First-principles data

rev-vdW-DF2 run on Cu(111) slab with a P(CH3)3 adsorbate layer, 0.9 nm² cell finished: average binding energy per adsorbate at 1.1 per nm², with negative meaning bound = -1.46 eV, average binding energy per adsorbate at 2.2 per nm², with negative meaning bound = -1.31 eV, average binding energy per adsorbate at 3.3 per nm², with negative meaning bound = -1.08 eV
rev-vdW-DF2 run on Ir(111) slab with a C2H4 adsorbate layer, 1.03 nm² cell finished: average binding energy per adsorbate at 1.0 per nm², with negative meaning bound = -1.39 eV, average binding energy per adsorbate at 1.9 per nm², with negative meaning bound = -1.37 eV, average binding energy per adsorbate at 2.9 per nm², with negative meaning bound = -1.35 eV, average binding energy per adsorbate at 3.9 per nm², with negative meaning bound = -1.33 eV, average binding energy per adsorbate at 4.8 per nm², with negative meaning bound = -1.22 eV, average binding energy per adsorbate at 5.8 per nm², with negative meaning bound = -1.14 eV
optB88-vdW//rev-vdW-DF2 run on adlayer of dmbd on Ru/Si-terminated CsCl-type RuSi(110), 1.7 nm² cell, dmbd: 2,3-dimethylbutadiene (remark: not checked against measurements; a forced packing, past saturation) finished: average binding energy per adsorbate at 2.9 per nm², with negative meaning bound = -0.71 eV, average binding energy per adsorbate at 4.1 per nm², with negative meaning bound = -0.13 eV
r2SCAN+rVV10//rev-vdW-DF2 run on an adlayer of cod on Si-terminated PtSi(011) (axes b < a < c), 1.58 nm² cell, cod: 1,5-cyclooctadiene (remark: not checked against measurements; the surface itself rearranges; a forced packing, past saturation) finished: average binding energy per adsorbate at 4.4 per nm², with negative meaning bound = -0.15 eV
optB88-vdW//rev-vdW-DF2 run on NH3 adlayer on the Mo/N-terminated β-Mo2N(001) surface, 1.08 nm² cell (remark: not checked against measurements) finished: average binding energy per adsorbate at 0.9 per nm², with negative meaning bound = -1.29 eV, average binding energy per adsorbate at 3.7 per nm², with negative meaning bound = -1.16 eV, average binding energy per adsorbate at 5.6 per nm², with negative meaning bound = -1.06 eV, average binding energy per adsorbate at 7.4 per nm², with negative meaning bound = -0.96 eV, average binding energy per adsorbate at 8.3 per nm², with negative meaning bound = -0.91 eV
RPBE//rev-vdW-DF2 run on an adlayer of CH3 on Si-terminated tetragonal MoSi2(112), 1.24 nm² cell (remark: not checked against measurements) finished: average binding energy per adsorbate at 0.8 per nm², with negative meaning bound = -2.48 eV, average binding energy per adsorbate at 3.2 per nm², with negative meaning bound = -2.39 eV, average binding energy per adsorbate at 4.8 per nm², with negative meaning bound = -2.31 eV
RPBE//rev-vdW-DF2 run on Rh(211) slab with a CO adsorbate layer, 1.07 nm² cell (remark: at best metastable in rev-vdW-DF2; a forced packing, past saturation; may be far too high, as forms that rebuild the surface were set aside) finished: average binding energy per adsorbate at 17.8 per nm², with negative meaning bound = -0.30 eV
optB88-vdW//rev-vdW-DF2 run on AlF adlayer on the Al/Rh-terminated RhAl(110) surface, 1.01 nm² cell (remark: not checked against measurements; the surface itself rearranges) finished: average binding energy per adsorbate at 8.9 per nm², with negative meaning bound = -2.71 eV
RPBE//rev-vdW-DF2 run on an adlayer of AlCl on Ni(111), 0.85 nm² cell (remark: not checked against measurements) finished: average binding energy per adsorbate at 9.4 per nm², with negative meaning bound = -2.27 eV, average binding energy per adsorbate at 10.6 per nm², with negative meaning bound = -2.06 eV
rev-vdW-DF2 run on adlayer of tmeda on Si-terminated CoSi2(111), 1.12 nm² cell, tmeda: tetramethylethylenediamine (remark: not checked against measurements) finished: average binding energy per adsorbate at 0.9 per nm², with negative meaning bound = -1.64 eV, average binding energy per adsorbate at 1.8 per nm², with negative meaning bound = -1.30 eV, average binding energy per adsorbate at 2.7 per nm², with negative meaning bound = -1.26 eV
r2SCAN+rVV10//rev-vdW-DF2 run on an adlayer of PF3 on Pt(111), 1.29 nm² cell finished: average binding energy per adsorbate at 0.8 per nm², with negative meaning bound = -2.27 eV, average binding energy per adsorbate at 1.6 per nm², with negative meaning bound = -2.27 eV, average binding energy per adsorbate at 2.3 per nm², with negative meaning bound = -2.26 eV, average binding energy per adsorbate at 3.1 per nm², with negative meaning bound = -2.25 eV, average binding energy per adsorbate at 3.9 per nm², with negative meaning bound = -2.25 eV, average binding energy per adsorbate at 4.7 per nm², with negative meaning bound = -2.21 eV
rev-vdW-DF2 run on an adlayer of chd on Ru(0001), 1.02 nm² cell, chd: 1,3-cyclohexadiene (remark: not checked against measurements; at best metastable in rev-vdW-DF2) finished: average binding energy per adsorbate at 1.0 per nm², with negative meaning bound = -2.48 eV